crystal	system	method	remark	removal energy (at the easiest site found, with any ligands taken from the surface) [eV]
Si(110), H-capped at every top Si atom, with F in place of 7.2 H per nm²	removal of one surface atom as SiF4(g), surface unit cell of 1.25 nm²	rev-vdW-DF2//r²SCAN+rVV10	not checked against measurements; an upper bound	2.84